Within r2SCAN+SOC, the Np-Pd compound NpPd3 in #194 is found to have a net magnetization of 0.80 μB/atom.
Within r2SCAN, a Zr-on-Ga substitution in zinc-blende gallium(III) phosphide in #216 (site fraction 1/16) is found to have a M_tot per cell of 1 μ_B and a largest on-site spin moment of 0.419 μ_B.
the Ru-Co-Cu-Al compound Ru2CoCuAl2 in #123 was studied in PBEsol, where its bulk elastic modulus equals 217 GPa.
Within PBEsol, the (11-20) surface of cobalt antimonide (Co2Sb3) in #167 (9.6 Å thick layer) is found to have a WF of 4.54 eV.
A neutral missing Pd atom in W-Pd compound WPd12 in #204 (26-atom simulation cell, W-rich chemical potentials) was studied in r2SCAN+SOC (remark: doubtful: it includes the strain energy of another functional's geometry), where its energy of formation equals 1.39 eV.
Within PBEsol, the (1 0 0) surface of Fe2Na2OSe2 in #139 (4.0 Å thick layer) is found to have a net magnetization of 1.13 μB/atom.
Within PBEsol, platinum zinc lead antimonide (Pt6Zn2PbSb3) in #6 is found to have a volume of 19.2 A^3/atom.
A C-on-N substitution (3-fold site) in Hf3N2O3 in #36 (site fraction 1/8) was studied in r2SCAN+D3(BJ) (remark: doubtful: it includes the strain energy of another functional's geometry), where its substitution energy equals 4.65 eV.
Within SG4, the (1 0 0) surface of Sr-In-Sn compound Sr3In2Sn2 in #71 (11.4 Å thick layer) is found to have a near-Fermi-level density of states (DOS, window half-width ≈ 0.2 eV) of 0.875 states/eV per atom.
Within PBEsol, Ga2Po2Te2Zn in #5 is found to have an alloy formation enthalpy from the Fmm2 parent compounds ZnGa2Po4 and ZnGa2Te4 of 0.823 meV per atom.
A (10-10)-oriented slab of Y-Ni-In compound Y3NiIn5 (film thickness ~13 Å, plane indexed on the ordered lattice) was studied in PBEsol, where its a-axis lattice constant equals 4.352 angstrom, its unit-cell edge length b equals 7.367 angstrom, its mean nearest-neighbour distance equals 2.826 angstrom and its height difference Δz between the highest and lowest atoms equals 11.20 angstrom.
Within LDA, yttrium niobium vanadium selenide (Y2NbVSe8) in #82 is found to have a volume of 24.3 A^3/atom.
Within PBEsol, the (1 0 0) surface of Cl2Cs2F4Pt in #139 (7.0 Å thick layer) is found to have a γ_surf of 0.14 J m-2.
The (1 0 0) surface of Ca-Au-Cd compound CaAu4Cd2 in #139 (7.1 Å thick layer) was studied in HSE12 (remark: doubtful), where its near-Fermi-level density of states (DOS, window half-width ≈ 0.2 eV) equals 0.274 states/eV per atom.
Within r2SCAN, Rb2Cs2Au8As3P in C222 is found to have a lowest photon energy hν with α ≥ 10 μm⁻¹ of 1.578 eV, an optical reflectivity at a wavelength of 589 nm of 41.44 %, an optical constant k at λ = 589 nm of 2.120, a n at 193 nm of 1.472 and an optical constant k at λ = 193 nm of 1.113.
GaIn4Se2Te3 in #166 was studied in SG4, where its calculated energy band gap equals 0.00 eV.
Within r2SCAN+SOC, a S-on-P substitution in As2BaP in #12 (site fraction 1/8) is found to have a calculated widest gap in the density of states around EF of 0.343 eV and a calculated energy gap between occupied and unoccupied states of 0.000 eV.
Within r2SCAN+D4, the (11-20) surface of BaBeHP in #156 (9.9 Å thick layer) is found to have an electron affinity of 2.09 eV.
Al2SeSTe in Cc was studied in MS-PBEl, where its median optical transition energy equals 6.021 eV.
Within PET-OMat-S (machine-learned potential), the Mg-Mn-Pt compound Mg5MnPt6 in #71 is found to have a minimum optical phonon frequency ω_min at the Γ point (imaginary modes negative) of 77.89 1/cm.
Within PET-OMat-S (machine-learned potential), Y4InSe3 in I4/mmm is found to have an isotropic shear modulus μ (Hill approximation) of 34.03 GPa, a Young's modulus E in the Hill approximation of 86.86 GPa, a C11 of 152.9 GPa, a C12 of 21.69 GPa, a C13 of 19.20 GPa and a C33 of 156.0 GPa.
A (010)-oriented slab of La-Ag-In compound La6AgIn5 (film thickness ~8 Å, {110}-oriented with respect to the parent cubic axes, Sn in place of the outermost In) was studied in WC, where its near-Fermi-level density of states (DOS, window half-width ≈ 0.2 eV) equals 1.285 states/eV per atom.
Within PBEsol, the (1 0 0) surface of Fe-Pd-Al compound Fe2Pd8Al in #12 (13.2 Å thick layer) is found to have a net magnetization of 0.75 μB/atom.
Within HSEsol+SOC, the (11-20) surface of lanthanum rhodium selenide (La2RhSe) in #166 (8.2 Å thick layer) is found to have a calculated energy band gap of 0.00 eV.
The (0 1 0) surface of Ba-Al compound Ba3Al4 in #71 (12.7 Å thick layer) was studied in HSE06, where its WF equals 2.60 eV.
Within OFR2, a neutral missing N atom (site 7 of 8) in indium gallium aluminum nitride (In3GaAl4N8) in #156 (simulation box of 48 atoms) is found to have a calculated widest gap in the density of states around EF of 0.356 eV and a calculated energy gap between occupied and unoccupied states of 0.000 eV.
Ge3Te4 in #12 was studied in r2SCAN, where its min. internuclear distance equals 2.817 angstrom.
A neutral missing Mo atom (site 1 of 2) in Mo-Ir-Pt compound Mo2Ir5Pt in #38 (simulation box of 32 atoms) was studied in r2SCAN, where its avg. 1NN radial relaxation around the defect (+ outward, − inward) equals -0.004 angstrom and its largest displacement of a host atom equals 0.042 angstrom.
Within PBEsol, a Sn-on-Al substitution in copper gallium aluminum selenide (Cu2GaAlSe4) in #121 (site fraction 1/5) (remark: doubtful: the moment doesn't fit the electron count, so bands are partly filled on this k-mesh) is found to have a M_tot per cell of 0.628 μ_B and a largest on-site spin moment of 0.081 μ_B.
Pb7Se6Te in #12 was studied in PBEsol, where its Debye characteristic temperature from elastic data equals 201.2 K.
A (100) film of V5Mo2 (about 9 Å thick ({332} on the underlying cubic axes)) was studied in HISS, where its WF equals 3.90 eV.
The (11-20) surface of AlAs2In2N in #156 (3.9 Å thick layer) was studied in HSEsol, where its electron affinity equals 3.55 eV.